MgBe5S2Te4 [P3m1, #156], +3% [0001] uniaxial strain, lateral dimensions fixed; CHGNet 0.3.0+D3(BJ) (machine-learned potential) (remark: without LO-TO splitting); top optical phonon 585 cm-1
BaIn2H2 [P-3m1]; HSEsol (remark: without LO-TO splitting); top optical phonon 1280 cm-1